| crystal | system | functional | remark | result |
|---|---|---|---|---|
| reaction AlH(CH3)2I(a) + Cu(a) → AlH(CH3)I(a) + Cu(CH3)(a) on Al/Cu-terminated (101) θ-CuAl2 | - | harmonic transition-state theory on r2SCAN+rVV10//rev-vdW-DF2 | the same calculation in rev-vdW-DF2 missed its lab check on barriers; the barrier may be far too high, as the path may not begin at the reactant's lowest pose; only an estimate, as no saddle converged; further bonds break past the saddle | log10 of the reverse rate constant in s⁻¹ at 300 °C, per site at unit coverages 3.4 |
| the reaction Ru(tmm)(CO)3* → Ru(CH2C(CH)CH2)(CO)3* + H* on Al/Ru-terminated RuAl(110) | tmm: trimethylenemethane | harmonic transition-state theory on RPBE//rev-vdW-DF2 | a ligand is bound by another atom than usual | log10 of the reverse rate constant in s⁻¹ at 300 °C, per site at unit coverages 1.3 |
| *AlI3 → *AlI2 + *I on NiAl(100) (Al-terminated) | - | harmonic transition-state theory on r2SCAN+rVV10//rev-vdW-DF2 | the same calculation in rev-vdW-DF2 missed its lab check on barriers; an adsorbate has partly split; it probably has a faster way to split | log10 of the reverse rate constant in s⁻¹ at 300 °C, per site at unit coverages 8.9 |
| elementary step Rh(hfac)* → Rh(CF3C(O)CC(CF3)O)* + H* on the Rh(100) surface | hfac: hexafluoroacetylacetonate | harmonic transition-state theory on RPBE//rev-vdW-DF2 | a bond is so stretched that an adsorbate may be little more than its pieces; a ligand is bound by another atom than usual; the barrier may be far too high, as the path may not begin at the reactant's lowest pose | log10 of the reverse rate constant in s⁻¹ at 300 °C, per site at unit coverages 6.6 |
| MoN(PF3)* dissociation to MoN* + PF3* on β-Mo2N(001) (Mo/N termination) | - | harmonic transition-state theory on rev-vdW-DF2 | this method missed its lab check on barriers; no saddle was found on the path | log10 of the reverse rate constant in s⁻¹ at 300 °C, per site at unit coverages 10.5 |
| reaction MoCp2Cl2* + AlH2* → MoCp2Cl* + AlH2Cl* on Mo(110) | - | harmonic transition-state theory on r2SCAN+rVV10//rev-vdW-DF2 | the same calculation in rev-vdW-DF2 missed its lab check on barriers; an adsorbate's ring lies on the surface, and has nearly left its metal; the path may rise further; the barrier may be far too high, as the path may not begin at the reactant's lowest pose; only an estimate, as no saddle converged | log10 of the reverse rate constant in s⁻¹ at 300 °C, per site at unit coverages -22.7 |
| reaction Ir(MeCp)(cod)* + O* → Ir(cyclo[CCH2CH2CHCHCH2CH2CH])(MeCp)* + OH* on Ir(100) | cod: 1,5-cyclooctadiene | harmonic transition-state theory on optB88-vdW//rev-vdW-DF2 | the same calculation in rev-vdW-DF2 missed its lab check on barriers; an adsorbate's ring lies on the surface, and has nearly left its metal; a lower path, on which other bonds change too, may exist | log10 of the reverse rate constant in s⁻¹ at 300 °C, per site at unit coverages -18.4 |
| dissociation of adsorbed SiCl4 into adsorbed SiCl3 and Cl on Ni(111) | - | harmonic transition-state theory on RPBE//rev-vdW-DF2 | - | log10 of the reverse rate constant in s⁻¹ at 300 °C, per site at unit coverages -2.2; log10 of the reaction probability per gas-surface collision at 300 °C -14.3 |